CaScAu4Al2 (R-3m), neutral Ca vacancy, 32-atom cell, from the pure elements
functional: r2SCAN
defect formation energy: 2.57 eV

Al4Ni2PtRu (No. 99), neutral missing Ru atom, 32-atom cell, μ_i = μ_i(pure element)
functional: optB88-vdW
remark: doubtful: it includes the strain energy of another functional's geometry
defect formation energy: 1.54 eV